First-principles data

Calculations on a 4-atom Mn cluster on monolayer MoTe2 (lowest form found, unreacted with the surface) with DFT-PBEsol (remark: the same calculation in r2SCAN+rVV10 missed its lab check; rests on an intact structure that is metastable against reacting with the surface) yield a binding energy per atom against free atoms (positive if bound) of 2.07 eV.